{"compound": "KBaAlTe3", "space_group": "Pnma", "method": "r²SCAN+rVV10", "net magnetization [μB/atom]": 0.00}
{"compound": "KPtGa4Ge2", "space_group": "P4/mmm", "method": "r²SCAN+rVV10", "density [g/cm^3]": 7.01, "cohesive energy (E_coh) [eV per atom]": 3.74, "D(E_F) [per eV per atom]": 0.266}